First-principles data

* Rh (rhodium) in No. 225, foreign In atom on the (111) crystal face, surface: vicinal (332) (unreconstructed), step: B (close-packed, triangular microfacet), terrace width: 12.3 Å, line density: 1 In/8.0 Å of step, site: substitutional In_Rh (top layer, step foot): GGA-PBEsol (remark: converged only to about 0.04 eV) work-function shift Δφ with respect to the clean surface -0.03 eV
* Co (cobalt) in No. 225, foreign Ag atom on the (111) crystal face, Ag dopant occupying a step-edge Co lattice site, one dopant per 7.3 Å step length, non-reconstructed (332) vicinal slab, 11.3 Å terraces, close-packed B-step with a triangular microfacet: GGA-PBEsol (remark: converged only to about 0.04 eV) work-function shift Δφ with respect to the clean surface -0.04 eV